First-principles data

r2SCAN meta-GGA run on As-doped diamond (Fd-3m) with [As] = 5.5×10²¹ cm⁻³ (3.12 at.% on C sites), periodic dopants in the neutral charge state, lattice vectors of the r2SCAN-relaxed undoped host, spin-orbit effects omitted (remark: the same calculation in HSE06 missed its lab check) finished: calculated band gap change of the undoped host at the same electron concentration in a jellium background = -0.029 eV, electron optical effective mass (undoped host, same electron concentration, jellium background) = 0.467 m_e, bare plasma energy of the jellium-doped host at the same electron density = 4.05 eV
HSE06 on r²SCAN geometries run on amorphous indium zinc oxide with an atomic In:Zn ratio of 1:1, O atom (bonded to 3 In and 1 Zn; 3.89 Å from the defect) at interstitial H (charge -1; as H on metal; nearest metals In at 1.8 Å, In at 1.9 Å, Zn at 2.9 Å, Zn at 3.0 Å and Zn at 3.2 Å) (remark: such values missed their lab check; a learned potential made the glass; usually not the lowest form at this charge) finished: C_Q(¹⁷O) = 2.70 MHz
TASK on r²SCAN geometries run on BP (F-43m) with Mg on 3.12% of the B sites (1.3×10²¹ cm⁻³), periodic array of neutral dopants, at the undoped r2SCAN lattice, no spin-orbit coupling (remark: the same calculation in HSE06 missed its lab check) finished: optical effective mass m*_opt (undoped host, rigid bands, same hole concentration) = 0.374 m_e, ħω_p (unscreened, undoped host in the RBA, equal hole density) = 2.22 eV
r2SCAN meta-GGA run on CdTe (100) surface (F-43m), slab with a stepped cut, 19.7 Å thick, in-plane periodicity 6.55 Å by 6.55 Å (remark: the clean faces are a reconstruction, which may need heat to form; may depend on the slab's thickness; may be a surface state) finished: ionization energy from the highest occupied level = 5.43 eV
HSE06 ΔSCF on r²SCAN+rVV10 geometries run on OH/H-terminated Ge(100)-(2×1) (one of each per dimer, all OH on the same side of the dimer row), Ga atom (in C2H6Ga; bonded to 2 C, and to 2 O of the surface) of the adsorbed product of the step O-H* + GaMe3 → O-GaMe2* + CH4, areal coverage of 0.78 per square nanometer (remark: its lab check passed, but had no case like this; its calibration, in a metal, may not carry over; the product may have lower forms) finished: BE(Ga 2p3/2) relative to E_vac of the surface prior to adsorption (single-line experimental calibration) = 1121.58 eV
r2SCAN meta-GGA run on additional silver atom in the amorphous ZrSiO4 matrix, averaged over cells with only the lowest-energy site of each counted (remark: not checked against measurements; a learned potential made the glass; a charge between them is left out, as it didn't stay on the guest) finished: trap level E_t − E_v (+/−) = 3.69 eV
r²SCAN on HSE06 geometries run on monoclinic HfO2 (P21/c), indium-sulfur pair (In(Hf)–S(O)), charge 0, spin 1/2, on the O site with 3 Hf at a mean 2.08 Å, about C1 symmetry, nucleus: O with 3 Hf at 2.08 to 2.14 Å, 2.99 Å from the atom with the most spin (remark: this charge is never the stable one; in a test radical the isotropic part was over 25% off the all-electron value) finished: ¹⁷O isotropic hyperfine coupling constant = -8.53 MHz, axial component of the ¹⁷O hyperfine tensor, (A∥ − A_iso)/2 = -4.47 MHz
HSE06 on r²SCAN geometries run on amorphous indium gallium oxide with an atomic In:Ga ratio of 1:5, Ga atom (bonded to 4 O; 3.91 Å from the defect) at interstitial H (charge -1; as a hydroxyl; nearest metals Ga at 2.4 Å, Ga at 2.5 Å, Ga at 2.5 Å, Ga at 2.7 Å and Ga at 2.8 Å) (remark: such values missed their lab check; a learned potential made the glass; metals trap two of the electrons, and in HSE06 such forms are almost never as stable as charge +1) finished: ⁷¹Ga C_Q = 28.1 MHz